Simulation summary

transition-state theory on r2SCAN+rVV10 with RPBE's prefactor gives a lone Bi adatom at a square-microfaceted A step on Co(0001) (remark: this method missed its lab check on barriers) a per-path rate constant for hopping along the foot of the step at 25 °C of 4.3e+07 s⁻¹, a per-path rate constant for hopping along the foot of the step at 100 °C of 3.5e+08 s⁻¹, a per-path rate constant for hopping along the foot of the step at 250 °C of 3.9e+09 s⁻¹ and a per-path rate constant for hopping along the foot of the step at 400 °C of 1.5e+10 s⁻¹.
transition-state theory on PBEsol predicts that Ag/Pd(111) (single adatom, B step, triangular microfacet) (remark: the same calculation in r2SCAN+rVV10 missed its lab check on barriers; the program warned about an electronic state) has a per-path rate constant for hopping along the foot of the step at 25 °C of 660000 s⁻¹, a per-path rate constant for hopping along the foot of the step at 100 °C of 1.3e+07 s⁻¹, a per-path rate constant for hopping along the foot of the step at 250 °C of 3.8e+08 s⁻¹ and a per-path rate constant for hopping along the foot of the step at 400 °C of 2.5e+09 s⁻¹.
transition-state theory on RPBE with r2SCAN+rVV10's prefactor predicts that a lone Ti adatom at a step of Ir(100) whose edge runs along a close-packed row (remark: the same calculation in r2SCAN+rVV10 missed its lab check on barriers) has a per-path rate constant for hopping along the foot of the step at 25 °C of 1.6 s⁻¹, a per-path rate constant for hopping along the foot of the step at 100 °C of 530 s⁻¹, a per-path rate constant for hopping along the foot of the step at 250 °C of 400000 s⁻¹ and a per-path rate constant for hopping along the foot of the step at 400 °C of 1.6e+07 s⁻¹.
transition-state theory on RPBE with PBEsol's prefactor predicts that a lone Pt adatom at a square-microfaceted A step on Ru(0001) (remark: the same calculation in r2SCAN+rVV10 missed its lab check on barriers) has a per-path rate constant for hopping along the foot of the step at 25 °C of 8.0 s⁻¹, a per-path rate constant for hopping along the foot of the step at 100 °C of 1800 s⁻¹, a per-path rate constant for hopping along the foot of the step at 250 °C of 830000 s⁻¹ and a per-path rate constant for hopping along the foot of the step at 400 °C of 2.5e+07 s⁻¹.
transition-state theory on r2SCAN+rVV10 gives Mg/Al(111) (single adatom, B step, triangular microfacet) (remark: this method missed its lab check on barriers) a per-path rate constant for hopping along the foot of the step at 25 °C of 4.1e+07 s⁻¹, a per-path rate constant for hopping along the foot of the step at 100 °C of 3.9e+08 s⁻¹, a per-path rate constant for hopping along the foot of the step at 250 °C of 5.2e+09 s⁻¹ and a per-path rate constant for hopping along the foot of the step at 400 °C of 2.2e+10 s⁻¹.
transition-state theory on RPBE with r2SCAN+rVV10's prefactor gives Cr/Cu(111) (single adatom, B step, triangular microfacet) (remark: the same calculation in r2SCAN+rVV10 missed its lab check on barriers) a per-path rate constant for hopping along the foot of the step at 25 °C of 1e+09 s⁻¹, a per-path rate constant for hopping along the foot of the step at 100 °C of 4.7e+09 s⁻¹, a per-path rate constant for hopping along the foot of the step at 250 °C of 2.7e+10 s⁻¹ and a per-path rate constant for hopping along the foot of the step at 400 °C of 7.1e+10 s⁻¹.
transition-state theory on RPBE gives a lone Al adatom at a square-microfaceted A step on Ni(111) (remark: the same calculation in r2SCAN+rVV10 missed its lab check on barriers) a per-path rate constant for hopping along the foot of the step at 25 °C of 3.4e+06 s⁻¹, a per-path rate constant for hopping along the foot of the step at 100 °C of 6e+07 s⁻¹, a per-path rate constant for hopping along the foot of the step at 250 °C of 1.6e+09 s⁻¹ and a per-path rate constant for hopping along the foot of the step at 400 °C of 9.8e+09 s⁻¹.
transition-state theory on r2SCAN+rVV10 predicts that a lone Mn adatom at a square-microfaceted A step on Zn(0001) (remark: this method missed its lab check on barriers; the adatom is metastable, as it's lower once it enters or rearranges the surface; only a scale, as the barrier is under 3 kT) has a per-path rate constant for hopping along the foot of the step at 250 °C of 2e+11 s⁻¹ and a per-path rate constant for hopping along the foot of the step at 400 °C of 3.6e+11 s⁻¹.
transition-state theory on PBEsol predicts that Ni/Rh(111) (single adatom, B step, triangular microfacet) (remark: the same calculation in r2SCAN+rVV10 missed its lab check on barriers) has a per-path rate constant for hopping along the foot of the step at 25 °C of 870 s⁻¹, a per-path rate constant for hopping along the foot of the step at 100 °C of 67000 s⁻¹, a per-path rate constant for hopping along the foot of the step at 250 °C of 9.3e+06 s⁻¹ and a per-path rate constant for hopping along the foot of the step at 400 °C of 1.4e+08 s⁻¹.
transition-state theory on RPBE with PBEsol's prefactor predicts that a single Al adatom at a close-packed step of V(110) (remark: the same calculation in r2SCAN+rVV10 missed its lab check on barriers) has a per-path rate constant for hopping along the foot of the step at 25 °C of 5.8e+08 s⁻¹, a per-path rate constant for hopping along the foot of the step at 100 °C of 3.4e+09 s⁻¹, a per-path rate constant for hopping along the foot of the step at 250 °C of 2.6e+10 s⁻¹ and a per-path rate constant for hopping along the foot of the step at 400 °C of 7.9e+10 s⁻¹.
transition-state theory on r2SCAN+rVV10 with PBEsol's prefactor gives Bi/Pt(111) (single adatom, B step, triangular microfacet) (remark: this method missed its lab check on barriers; the slab's magnetism may be an artefact) a per-path rate constant for hopping along the foot of the step at 25 °C of 100 s⁻¹, a per-path rate constant for hopping along the foot of the step at 100 °C of 11000 s⁻¹, a per-path rate constant for hopping along the foot of the step at 250 °C of 2.1e+06 s⁻¹ and a per-path rate constant for hopping along the foot of the step at 400 °C of 3.9e+07 s⁻¹.
transition-state theory on r2SCAN+rVV10 predicts that Zn/Au(111) (single adatom, B step, triangular microfacet) (remark: this method missed its lab check on barriers) has a per-path rate constant for hopping along the foot of the step at 25 °C of 9.6e+09 s⁻¹, a per-path rate constant for hopping along the foot of the step at 100 °C of 2.8e+10 s⁻¹ and a per-path rate constant for hopping along the foot of the step at 250 °C of 9.4e+10 s⁻¹.
transition-state theory on RPBE with r2SCAN+rVV10's prefactor predicts that a lone Sn adatom at a step of W(110) whose edge runs along a close-packed row (remark: the same calculation in r2SCAN+rVV10 missed its lab check on barriers) has a per-path rate constant for hopping along the foot of the step at 25 °C of 3.9e+06 s⁻¹, a per-path rate constant for hopping along the foot of the step at 100 °C of 5.5e+07 s⁻¹, a per-path rate constant for hopping along the foot of the step at 250 °C of 1.1e+09 s⁻¹ and a per-path rate constant for hopping along the foot of the step at 400 °C of 5.8e+09 s⁻¹.
transition-state theory on r2SCAN+rVV10 with PBEsol's prefactor predicts that Sb/Ti(0001) (single adatom, B step, triangular microfacet) (remark: this method missed its lab check on barriers) has a per-path rate constant for hopping along the foot of the step at 25 °C of 4.4e+07 s⁻¹, a per-path rate constant for hopping along the foot of the step at 100 °C of 3.9e+08 s⁻¹, a per-path rate constant for hopping along the foot of the step at 250 °C of 4.7e+09 s⁻¹ and a per-path rate constant for hopping along the foot of the step at 400 °C of 1.9e+10 s⁻¹.
transition-state theory on PBEsol predicts that a lone Ag adatom at a square-microfaceted A step on Zr(0001) (remark: the same calculation in r2SCAN+rVV10 missed its lab check on barriers) has a per-path rate constant for hopping along the foot of the step at 25 °C of 1.6e+07 s⁻¹, a per-path rate constant for hopping along the foot of the step at 100 °C of 1.7e+08 s⁻¹, a per-path rate constant for hopping along the foot of the step at 250 °C of 2.6e+09 s⁻¹ and a per-path rate constant for hopping along the foot of the step at 400 °C of 1.2e+10 s⁻¹.